When m-phase HfO$_2$ (P21/c) with a titanium content of 6.25% of all cations (in-plane lattice fixed to the polar phase's (001) plane at -3% biaxial strain, most stable orientation of this phase, one Hf$_{30}$Ti$_2$O$_{64}$ special quasirandom structure) is calculated with DFT-LDA (remark: not checked against measurements), the average clamped static dielectric constant is 17.4, the static permittivity normal to the film at fixed strain, with its long axis along the film's normal and its twofold axis in the film's plane is 14.7, the mean optical dielectric constant is 5.19, the minimum principal value of the static relative permittivity tensor at fixed strain is 14.4, the intermediate principal static dielectric constant at constant strain is 18.3 and the maximum principal value of the clamped static dielectric tensor (constant strain) is 19.5.
We ran DFT-LDA on a (101) superlattice of rutile TiO2 and SiO2 (1 and 1 cation planes in turn, stress-free, space group P21, the ideal rutile cell's axes, single domain at 0 K and fixed strain) (remark: the same calculation in r2SCAN+rVV10 missed its lab check; the cell is polar, so this may be a frozen ferroelectric's response; undoped rutile TiO2 comes out much too soft) and found that its isotropic average of the static dielectric tensor is 52.2, its out-of-plane static dielectric constant is 34.2, its ε$_s$ along a is 64.5, its static permittivity ε$_b$ is 62.9 and its c-axis static dielectric constant is 29.2.